DFT results

Q: What does r2SCAN-D4//ωB97X-D3(BJ) give for the gas-phase dissociative electron attachment e⁻ + Nb(O)HEt2 → Nb(O)HEt + C2H5⁻ (remark: not checked against measurements)?
A: The thermochemical onset at 0 K is 3.10 eV.

Task: estimate the PBE0-D3(BJ)//ωB97X-D3(BJ) result for the reactant complex of the gas-phase reaction Ru(cyclo[CHCHCHCHN])(EtCp) + Si(OH)3(Si(OH)3) → Ru(cyclo[CHCHCHCHN])(Si(OH)3) + Si(OH)3(cyclo[C(CH2CH3)CHCHCHCH]) (singlet; second reactant: a molecular model of an oxygen vacancy, which is an Si-Si bond; surface modeled: silica) (remark: not checked against measurements).
Answer: H_rel (298 K, separated reactants as zero) -55.8 kJ mol⁻¹

Task: estimate the ωB97M-V//ωB97X-D3(BJ) result for the gas-phase dissociation WCl5(NHtBu)⁺ → WCl5 + NHtBu⁺ (rearranged) (remark: not checked against measurements; the ion is at best metastable).
Answer: energy of dissociation at 0 K -1.91 eV

Task: estimate the r²SCAN result for an O atom (bonded to 3 Ga; 3.17 Å from the defect) at an O vacancy with one H 3.2 Å away (charge -1; as H on metal; the missing O was bonded to 3 Ga; the metals nearest to the vacant site are Ga at 1.6 Å, In at 1.8 Å, Ga at 2.1 Å, Ga at 3.1 Å and Ga at 3.4 Å) in amorphous In-Ga oxide (In:Ga = 1:5) (remark: such values missed their lab check; a learned potential made the glass; metals trap two of the electrons, and in HSE06 such forms are almost never as stable as charge +1).
Answer: ¹⁷O NMR quadrupolar coupling parameter C_Q 6.15 MHz and EFG asymmetry parameter η 0.04

Task: estimate the r²SCAN result for the O atom (of those within 4 Å) whose 1s level changes most at an O vacancy holding two H (charge 0) in amorphous In-Ga mixed oxide with a molar In-to-Ga ratio of 2:1 (remark: such values missed their lab check; a learned potential made the glass; some sites aren't minima in HSE06; some sites include a lasting rearrangement of the glass).
Answer: ¹⁷O C_Q magnitude (mean of 8 sites) 3.54 MHz, min abs(C_Q) of ¹⁷O over 8 sites 1.59 MHz, ¹⁷O NMR quadrupolar coupling magnitude abs(C_Q), highest of 8 sites 5.56 MHz and 1σ spread in the magnitude of C_Q(¹⁷O) across 8 sites 1.46 MHz

Task: estimate the ωB97M-V/C-PCM//B3LYP-D4 result for the aqueous cleavage of the Ge-Ge bond of Ge(OGeH3)2(GeH3)-GeH3 (a cluster model of germanium under its native oxide) by F⁻ (3 further explicit waters, etchant at 1 mol/L, direct path with no adduct) (remark: this method missed its lab check; no saddle was found, so a constrained structure stands in for it).
Answer: Gibbs free energy of the first transition state (Ge-F bond formation and Ge-Ge bond cleavage) relative to the separated reactants at 25 °C 113.4 kJ mol⁻¹

Q: What does r2SCAN on HSE06 geometries give for the B_Si-Na_i complex in quartz (SiO2) [P3_221] (charge -1, spin 1/2, about C1 symmetry, nucleus: O with 2 Si at 1.60 to 1.66 Å, 1.66 Å from the atom with the most spin) (remark: this charge is never the stable one; in a test radical the isotropic part was over 25% off the all-electron value)?
A: The ¹⁷O isotropic hyperfine coupling constant is -59.4 MHz and the anisotropic ¹⁷O hyperfine coupling constant b (A∥ = a + 2b) is -2.54 MHz.

Task: estimate the r²SCAN result for an O atom (bonded to 1 In, 1 Ga and 1 Zn; 2.94 Å from the defect) at interstitial H (charge -1; as H on metal; nearest metals Zn at 1.7 Å, In at 1.8 Å, Ga at 2.8 Å, Ga at 2.9 Å and Ga at 3.4 Å) in a-In–Ga–Zn–O with cation ratio In:Ga:Zn = 1:4:1 (remark: such values missed their lab check; a learned potential made the glass; usually not the lowest form at this charge).
Answer: ¹⁷O NMR quadrupolar coupling parameter C_Q 5.87 MHz and EFG asymmetry parameter η 0.61